- Li3SmBi2 intermetallic (P-3m1, trigonal), (10-10) surface, film 4.1 angstroms in thickness: PBEsol+SOC magnetic moment per atom 0.92 μB/atom